Computed values

Q: What does PET-OMat-S (machine-learned potential) give for Ag₅Eu₄Sr (P4/mmm)?
A: The lowest optical phonon frequency at Γ (imaginary shown as negative) is 25.16 cm⁻¹.

In the lab, unstrained SiC (3C, F-43m) shows an electronic permittivity of 6.52. In the lab, unstrained SiC (moissanite, P63mc) shows a size of the birefringence of 0.043 (synthetic). In the lab, unstrained SiC (β, F-43m) shows a refractive index of 2.647 (at 589 nm).
Task: estimate the DFT (PBEsol) result for 3C-SiC (F-43m) (-1% isotropic strain within the (111) plane).
Answer: lowest optical phonon frequency at Γ (imaginary shown as negative) 797.0 cm⁻¹, orientationally averaged electronic relative permittivity ε_r,∞ 6.998, n_∞ (orientational average) 2.645 and n_e − n_o 0.017

Task: estimate the PBEsol+D3(BJ) result for SnMgF₆ (P312).
Answer: lowest optical phonon frequency at Γ (imaginary shown as negative) 127.7 cm⁻¹

Q: What does DFT (PBEsol) give for SrMg3SnN4 (Cm)?
A: The lowest optical phonon frequency at Γ (imaginary shown as negative) is 59.30 cm⁻¹.

Q: What does PET-OMAD-S+D3(BJ) (machine-learned potential) give for CdAg₂GeSSe₃ (Cm)?
A: The lowest optical phonon frequency at Γ (imaginary shown as negative) is 23.37 cm⁻¹.

Task: estimate the r2SCAN+D3(BJ) result for C₆H₆N₂O₂Te (P-1) (under 1.5 GPa).
Answer: lowest optical phonon frequency at Γ (imaginary shown as negative) 39.72 cm⁻¹

Task: estimate the PET-OMat-S (machine-learned potential) result for AuFe₂Zr₃ (P4/mmm).
Answer: lowest optical phonon frequency at Γ (imaginary shown as negative) 47.17 cm⁻¹

Task: estimate the PET-OMAD-S (machine-learned potential) result for PbAlTi₆ (P-6m2).
Answer: lowest optical phonon frequency at Γ (imaginary shown as negative) 69.70 cm⁻¹